Q: What does r2SCAN give for Tm4CuAg3Hg2 (Amm2) (remark: 4f moments left out)?
A: The magnetic moment per atom is 0.00 μB per atom.

Q: What does r²SCAN+rVV10 give for Cs$_3$MgH$_5$ (#140)?
A: The magnetic moment per atom is 0.00 μB per atom.

Q: What does r2SCAN give for Pr$_2$C$_2$Te (#15) (remark: 4f moments left out)?
A: The magnetic moment per atom is 0.00 μB per atom.

Q: What does HSE06 give for spinel ZnGa$_2$O$_4$?
A: The magnetic moment per atom is 0.00 μB per atom.

Q: What does r²SCANh give for AlTi$_2$O$_5$ (#36)?
A: The magnetic moment per atom is 0.00 μB per atom.

Task: estimate the r²SCAN+rVV10 result for TbNiIn$_2$ (#63) (remark: 4f moments left out).
Answer: magnetic moment per atom 0.00 μB per atom

Q: What does r2SCAN give for Rh$_3$ZnAl$_2$ (#123)?
A: The magnetic moment per atom is 0.00 μB per atom.

Task: estimate the r²SCANh result for ordered Mg$_{0.75}$Zn$_{0.25}$Se (#215).
Answer: magnetic moment per atom 0.00 μB per atom

Task: estimate the HSE06 result for Cu2SiTe2Se (Cmc21).
Answer: magnetic moment per atom 0.00 μB per atom

Task: estimate the PBE0 result for Ba$_3$La$_4$O$_9$ (#146).
Answer: magnetic moment per atom 0.00 μB per atom

Q: What does r²SCAN+U+rVV10 give for CuCdVO4 (Cmcm)?
A: The magnetic moment per atom is 0.00 μB per atom.

Task: estimate the r²SCAN+rVV10 result for CoSeBr (#59) (remark: the magnetic order is undecided).
Answer: magnetic moment per atom 0.01 μB per atom

Q: What does r²SCAN+U give for α-Sr$_2$VO$_4$ (#139)?
A: The magnetic moment per atom is 0.00 μB per atom.

Q: What does r²SCAN+rVV10 give for CuBe$_2$GaSe$_4$ (#82)?
A: The magnetic moment per atom is 0.00 μB per atom.

Task: estimate the r2SCAN result for α-NaVO3 (C2/c).
Answer: magnetic moment per atom 0.00 μB per atom

Task: estimate the r2SCAN result for YRu$_2$Ge$_2$ (#139).
Answer: magnetic moment per atom 0.00 μB per atom